Computed values

At the rev-vdW-DF2 level, the (100) TiSiNbGe3 surface (C2) (4.3 Å slab) shows a density of states N(E) averaged over approximately EF ± 0.2 eV of 0.405 states/eV per atom.
According to r²SCAN+D3(BJ), the neutral cesium vacancy (Vac_Cs) in cubic CsVF3 (calculated in a cell of 40 atoms) (remark: doubtful) has a total spin magnetic moment of the cell of 0.000 μ_B and a largest atomic spin magnetic moment of 2.361 μ_B.
According to GW (G0W0@r²SCAN), Zn3In2Ge3N8 (Pm) has a calculated max. energy gap near EF of 1.165 eV and a calculated energy gap between occupied and unoccupied states of 1.165 eV.
At the BEEF-vdW level, Mn substituting for In in zinc-blende InAs (F-43m) (25% Mn) shows a total spin magnetic moment of the cell of 4 μ_B and a largest atomic spin magnetic moment of 3.826 μ_B.
At the mBEEF level, Sb substituting for Mg (next to 3 Se and 1 Te) in Mg2Cd4Se3Te3 (Cm) (1 in 6) shows a calculated max. energy gap near EF of 0.910 eV and a calculated energy gap between occupied and unoccupied states of 0.485 eV.
According to rSCAN, Sc2AsPO6 (R3m) (remark: doubtful) has an average electron effective mass of 2.42 m0.
According to HISS+SOC, neutral antisite aluminum on the arsenic sublattice (Al_As) in Al4PAs2Sb (Amm2) (calculated in a cell of 32 atoms) has a calculated max. energy gap near EF of 0.378 eV and a calculated energy gap between occupied and unoccupied states of 0.378 eV.
At the r2SCAN level, the (010) Tl5BiSe4 surface (C2/m) (8.6 Å slab) shows a calculated smallest direct gap of 1.369 eV.